DFT results

- Al2Y2Si2As (R-3m), (01-18) surface: r2SCAN+rVV10 surface energy σ 1.05 J m⁻²
- LaCo3Pt2 (P6/mmm), (10-10) surface: r2SCAN surface energy σ 1.51 J m⁻²